DFT results

Nb<sub>4</sub>AlC<sub>2</sub> (niobium aluminum carbide) (space group P6<sub>3</sub>/mmc)
functional: DFT (PBEsol)
E<sub>f</sub>: -0.57 eV atom⁻¹

YZr5N6 (space group C2/m)
functional: r2SCAN meta-GGA
E<sub>f</sub>: -1.94 eV atom⁻¹

Zr<sub>3</sub>TaSi<sub>2</sub> (zirconium tantalum silicide) (space group Fmm2)
functional: r2SCAN meta-GGA
E<sub>f</sub>: -0.76 eV atom⁻¹

rock-salt PbSe (space group Fm-3m)
functional: optB86b-vdW
E<sub>f</sub>: -0.56 eV atom⁻¹
experiment: formation enthalpy = -99.5 kJ/mol (298.15 K, recalculated from 473-573 K data, electrochemical cell)

Hf3ZrN3 (space group I-43m)
functional: r2SCAN meta-GGA
E<sub>f</sub>: -1.65 eV atom⁻¹

Y2Zn5Si (space group P21/m)
functional: r²SCAN+rVV10
E<sub>f</sub>: -0.46 eV atom⁻¹

intermetallic Pt<sub>5</sub>Au<sub>4</sub> (space group P-3m1)
functional: r²SCAN+rVV10
E<sub>f</sub>: 0.02 eV atom⁻¹

Y<sub>4</sub>As<sub>2</sub>O (space group I4/mmm)
functional: r2SCAN meta-GGA
E<sub>f</sub>: -1.70 eV atom⁻¹

SnGeF6 (space group Fm-3m)
functional: r²SCAN0
E<sub>f</sub>: -2.59 eV atom⁻¹

intermetallic MgCuAl<sub>3</sub> (space group Pmma)
functional: r²SCAN+rVV10
E<sub>f</sub>: -0.12 eV atom⁻¹

Mn<sub>2</sub>NbS<sub>6</sub> (manganese niobium sulfide) (space group P-31m)
functional: r²SCAN+rVV10
E<sub>f</sub>: -0.88 eV atom⁻¹

LiLaSb (lithium lanthanum antimonide) (space group P-6m2)
functional: r²SCAN+rVV10
E<sub>f</sub>: -1.09 eV atom⁻¹

Sr12Co6GeSi11O42 (space group P1)
functional: r²SCAN+U
E<sub>f</sub>: -2.97 eV atom⁻¹

Ni<sub>8</sub>TiSn<sub>7</sub>(BO<sub>3</sub>)<sub>16</sub> (space group R-3)
functional: r²SCAN+U
E<sub>f</sub>: -2.25 eV atom⁻¹

TiCoGe (titanium cobalt germanide) (space group P-62m)
functional: r2SCAN meta-GGA
E<sub>f</sub>: -0.58 eV atom⁻¹

ordered Ge<sub>2.75</sub>Si<sub>0.25</sub>N<sub>4</sub> (space group Pm)
functional: r²SCANh
E<sub>f</sub>: -0.27 eV atom⁻¹

BaCuTe<sub>2</sub> (barium copper telluride) (space group P4/nmm)
functional: r²SCAN+rVV10
E<sub>f</sub>: -1.08 eV atom⁻¹

Lu<sub>3</sub>AlO<sub>6</sub> (lutetium aluminum oxide) (space group R-3)
functional: r²SCAN+rVV10
E<sub>f</sub>: -3.75 eV atom⁻¹

Y4ThN5 (space group I4/m)
functional: r2SCAN meta-GGA
E<sub>f</sub>: -1.92 eV atom⁻¹

intermetallic ZrCuSn<sub>2</sub> (space group P4/nmm)
functional: r2SCAN meta-GGA
E<sub>f</sub>: -0.33 eV atom⁻¹

Ag13Zn2 (space group P-1)
functional: r²SCAN+rVV10
E<sub>f</sub>: 0.04 eV atom⁻¹

farringtonite-type Co<sub>3</sub>(PO<sub>4</sub>)<sub>2</sub>
functional: HSE06 hybrid DFT
E<sub>f</sub>: -2.08 eV atom⁻¹

NeY3Ni19B10 (space group C2/m), no spin
functional: r2SCAN meta-GGA
E<sub>f</sub>: -0.29 eV atom⁻¹

ZnAlSbTe (space group R3m)
functional: r2SCAN meta-GGA
E<sub>f</sub>: -0.41 eV atom⁻¹

Y<sub>6</sub>TeO<sub>12</sub> (space group R-3)
functional: r²SCAN+rVV10
E<sub>f</sub>: -3.46 eV atom⁻¹

ScHf2Ir3 (space group P4/mmm)
functional: r2SCAN meta-GGA
E<sub>f</sub>: -1.02 eV atom⁻¹

Lu<sub>3</sub>HfN<sub>4</sub> (lutetium hafnium nitride) (space group Cmmm)
functional: r2SCAN meta-GGA
E<sub>f</sub>: -2.07 eV atom⁻¹

NdNiAl2 (space group Cmcm)
functional: r2SCAN meta-GGA
E<sub>f</sub>: -0.63 eV atom⁻¹

GaSn2Bi (space group I-42d)
functional: r²SCAN+rVV10
E<sub>f</sub>: 0.05 eV atom⁻¹

intermetallic Mg<sub>2</sub>PtSn (space group F-43m)
functional: r2SCAN meta-GGA
E<sub>f</sub>: -0.38 eV atom⁻¹

Rb<sub>16</sub>MnFe<sub>15</sub>F<sub>48</sub> (rubidium manganese iron fluoride) (space group Fmmm)
functional: r²SCAN+U
E<sub>f</sub>: -2.80 eV atom⁻¹

BaFe3As3 (space group P21/m)
functional: r2SCAN meta-GGA
E<sub>f</sub>: -0.47 eV atom⁻¹